Simulation summary

Calculations on an interstitial N₂ molecule in a-InGaO with In:Ga = 1:1 (charge 0, incorporated as molecular N₂, both N ends free of metal bonds) with r2SCAN (remark: a learned potential made the glass) yield a N-N bond length of 1.096 Å, a highest harmonic wavenumber of the defect's atoms, with the host held of 2358 cm-1 and a mean Bader charge of that N of -0.07 e.
Calculations on a short-circuited Pt(111)/wurtzite AlN(0001)/Pt(111) capacitor (ferroelectric: 6 cation layers, single domain, electrodes: FCC Pt strained to the ferroelectric, interfaces: abrupt) with LDA on r²SCAN+rVV10 geometries (remark: not checked against measurements; the film is so thin that its interfaces distort its middle; an electrode reconstructed) yield an out-of-plane electric field in the film (negative if it opposes the polarization) of -0.2 MV/cm.
With PBE0-D3(BJ)//ωB97X-D3(BJ), we obtain for bond scission in a free InH₃(NH₃) molecule to form InH₃ and NH₃ (remark: not checked against measurements) a bond dissociation energy at 0 K of 0.72 eV.
Calculations on a free-standing 0.8 nm thick (100) film of Al (Fm-3m) (4 atomic layers, 300 K, current along [001]) with r2SCAN (remark: not checked against measurements) yield a ballistic conductance per width (Fermi level shifted by -0.2 eV) of 16.3 G₀/nm, a ballistic conductance per width (Fermi level shifted by -0.1 eV) of 16.3 G₀/nm, a ballistic conductance per width (Fermi level shifted by +0.1 eV) of 15.7 G₀/nm and a ballistic conductance per width (Fermi level shifted by +0.2 eV) of 15.4 G₀/nm.
With r²SCAN+rVV10, we obtain for a Cu atom (in C5H7CuO2; bonded to O, and to 3 Ru of the surface) of the adsorbed product of the step Cu(acac)2 → Cu(acac)* + acac* on pristine Ru(0001) (surface coverage 0.99 nm⁻²) (remark: the product may have lower forms) a bond length Cu-O of 1.90 Å, a shortest bond length Cu-Ru (to the surface) of 2.44 Å, a longest bond length Cu-Ru (to the surface) of 2.58 Å and a height above the adsorbate-free surface's top heavy atom of 2.0 Å.
Calculations on a Zn atom (bonded to 4 O; 2.35 Å from the defect) at an O vacancy holding one H (charge -1; as H on metal; the missing O was bonded to 1 In, 1 Ga and 2 Zn; nearest metals In at 1.7 Å, In at 2.1 Å, Zn at 2.2 Å, Ga at 2.7 Å and Zn at 3.2 Å) in amorphous In-Ga-Zn oxide (In:Ga:Zn = 1:1:2) with LAK on r²SCAN geometries (remark: such values missed their lab check; a learned potential made the glass; metals trap two of the electrons, and in HSE06 such forms are almost never as stable as charge +1; includes a lasting rearrangement of the glass) yield a quadrupole coupling C_Q of ⁶⁷Zn of 30.3 MHz.
Calculations on the (2 2 -1) surface of WSi2 (C11b structure, unreconstructed, vicinal to (110), third lowest-energy edge termination in PBEsol at midway chemical potentials, whose least coordinated atom is W with 5 neighbours, with 1 fewer Si atom per period than the crystal and its terraces would have) with PBEsol (remark: not checked against measurements) yield a surface energy (chemical potentials midway between the pure elements' limits) of 2.95 J/m².
Calculations on interstitial Cr in zinc-blende BP (F-43m) (neutral) with r2SCAN yield a distance from Cr to B (the 4 nearest B) of 2.03 Å, a stretching force constant between Cr and B (the 4 nearest B) of 6.0 eV/Å², a distance from Cr to P (the 6 nearest P) of 2.36 Å and a stretching force constant between Cr and P (the 6 nearest P) of 7.3 eV/Å².